First-principles data

Within r²SCAN, Sb₃Se₂ in R3̄m, rhombohedral (constrained to the Sb₃Te₂ lattice) is found to have a density of electronic states g(E) within roughly 0.2 eV on either side of the Fermi level of 0.767 states/eV per atom.

Within HSEsol+SOC, Zr₃RhSi₃Ge₂ in P6̄2m, hexagonal (remark: doubtful) is found to have a density of electronic states g(E) within roughly 0.2 eV on either side of the Fermi level of 0.371 states/eV per atom.

Within vdW-DF3-opt1, V3Cu2 in I4/mmm (at 9 GPa) is found to have a density of electronic states g(E) within roughly 0.2 eV on either side of the Fermi level of 0.703 states/eV per atom.

Within r2SCAN-L, Ti₃AlB₄ in Pmmm, orthorhombic is found to have a density of electronic states g(E) within roughly 0.2 eV on either side of the Fermi level of 0.407 states/eV per atom.

W₃SSe₅ in P3m1, trigonal (constrained to the Zr₃SSe₅ lattice) was studied in rVV10, where its density of electronic states g(E) within roughly 0.2 eV on either side of the Fermi level equals 0.664 states/eV per atom.

Within r2SCAN+SOC, TiAgCu₄ in F4̄3m, cubic (+3% shear deformation between [001] and [110]) is found to have a density of electronic states g(E) within roughly 0.2 eV on either side of the Fermi level of 0.655 states/eV per atom, an energy relative to the unstrained structure of 2.989 meV per atom and a τ_shear of 2.371 GPa.

3R-niobium diselenide ((0001) plane strained biaxially by +1%) was studied in GFN1-xTB (tight binding) (remark: doubtful: it relaxed to a cell whose proportions differ from the given one's by over 8%), where its density of electronic states g(E) within roughly 0.2 eV on either side of the Fermi level equals 1.538 states/eV per atom, its average electron speed at the Fermi level equals 1.150 10⁵ m/s, its energy relative to the unstrained structure equals 1.483 meV per atom and its average in-plane normal stress (+ tensile, − compressive) equals 1.039 GPa.

Within LAK, Ba₂AlSi in Amm2, orthorhombic is found to have a density of electronic states g(E) within roughly 0.2 eV on either side of the Fermi level of 0.654 states/eV per atom and an average electron speed at the Fermi level of 2.483 10⁵ m/s.

Within r²SCAN, V₂AlC (vanadium aluminum carbide) in R3̄m, rhombohedral is found to have a density of electronic states g(E) within roughly 0.2 eV on either side of the Fermi level of 0.858 states/eV per atom, an average electron speed at the Fermi level of 2.489 10⁵ m/s, a Drude plasma energy ħω_p averaged over directions of 3.947 eV, an in-plane Drude plasma frequency of 3.985 eV, a mean ρ0 × λ over crystal directions of 9.491 10⁻¹⁶ Ω m² and an ab-plane ρ × λ of 9.075 10⁻¹⁶ Ω m².

Within WC, VRuCoSi₃ in R3m, rhombohedral ((0001) plane strained biaxially by -2%) is found to have a density of electronic states g(E) within roughly 0.2 eV on either side of the Fermi level of 0.571 states/eV per atom.

NiMoO₃ in R3̄, rhombohedral ((0001) plane strained biaxially by -1%) was studied in HSE (remark: doubtful: the run may have ended in a false, metastable or unconverged electronic or spin state), where its density of electronic states g(E) within roughly 0.2 eV on either side of the Fermi level equals 0.205 states/eV per atom, its spin polarization near the Fermi level equals 98.42 % and its max. atomic spin moment ms equals 1.645 Bohr magnetons.

TiMo7 in P4/mmm was studied in DFT-LDA, where its density of electronic states g(E) within roughly 0.2 eV on either side of the Fermi level equals 0.524 states/eV per atom.

Within GGA-PBEsol, Al2BiSbTe4 in P2/m (at 1 GPa) is found to have a density of electronic states g(E) within roughly 0.2 eV on either side of the Fermi level of 0.449 states/eV per atom.

Within rev-vdW-DF2, Heusler ZrRu₂Sn (+1% (001) biaxial strain, out-of-plane dimension fixed) is found to have a density of electronic states g(E) within roughly 0.2 eV on either side of the Fermi level of 0.123 states/eV per atom, an energy relative to the unstrained structure of 4.684 meV per atom and an average in-plane normal stress (+ tensile, − compressive) of 4.286 GPa.

Within HSE, LaGa₆ in P4/mmm, tetragonal is found to have a density of electronic states g(E) within roughly 0.2 eV on either side of the Fermi level of 0.157 states/eV per atom.

Ta3ZrW2 in P4/mmm (+3% uniaxial strain along [001]) was studied in rev-vdW-DF2, where its density of electronic states g(E) within roughly 0.2 eV on either side of the Fermi level equals 0.968 states/eV per atom.

Within mBEEF, WNbSi in Pmmn is found to have a density of electronic states g(E) within roughly 0.2 eV on either side of the Fermi level of 0.495 states/eV per atom.

Ag₂LaSi₂ in P4/mmm, tetragonal was studied in GGA-PBEsol, where its density of electronic states g(E) within roughly 0.2 eV on either side of the Fermi level equals 0.408 states/eV per atom, its Drude plasma energy ħω_p averaged over directions equals 5.362 eV, its in-plane Drude plasma frequency equals 4.820 eV, its ωp ∥ c equals 6.308 eV, its mean ρ0 × λ over crystal directions equals 12.69 10⁻¹⁶ Ω m² and its ab-plane ρ × λ equals 15.05 10⁻¹⁶ Ω m².

Within rSCAN, Ti₂C (dititanium carbide) in P3̄1m, trigonal (constrained to the W₂C lattice) is found to have a density of electronic states g(E) within roughly 0.2 eV on either side of the Fermi level of 1.030 states/eV per atom.

LaAuCuGa in R3m (on the lattice of LaNiCuGa) was studied in r²SCAN, where its density of electronic states g(E) within roughly 0.2 eV on either side of the Fermi level equals 0.645 states/eV per atom, its average electron speed at the Fermi level equals 4.236 10⁵ m/s, its Drude plasma energy ħω_p averaged over directions equals 4.752 eV, its in-plane Drude plasma frequency equals 5.449 eV, its ωp ∥ c equals 2.892 eV and its mean ρ0 × λ over crystal directions equals 12.33 10⁻¹⁶ Ω m².

WMoRuCu in Pmm2, orthorhombic was studied in r²SCAN, where its density of electronic states g(E) within roughly 0.2 eV on either side of the Fermi level equals 0.712 states/eV per atom, its average electron speed at the Fermi level equals 4.108 10⁵ m/s, its Drude plasma energy ħω_p averaged over directions equals 5.252 eV and its mean ρ0 × λ over crystal directions equals 8.786 10⁻¹⁶ Ω m².

Within optPBE-vdW, BaPtGe3 in I4mm is found to have a density of electronic states g(E) within roughly 0.2 eV on either side of the Fermi level of 0.375 states/eV per atom.

CsCo2P2 in I4/mmm (+1.6% uniaxial strain along [001], other dimensions held) was studied in DFT-LDA, where its density of electronic states g(E) within roughly 0.2 eV on either side of the Fermi level equals 0.526 states/eV per atom.

Within N12, Ta2Ga in I4/mmm is found to have a density of electronic states g(E) within roughly 0.2 eV on either side of the Fermi level of 0.819 states/eV per atom and an average electron speed at the Fermi level of 3.079 10⁵ m/s.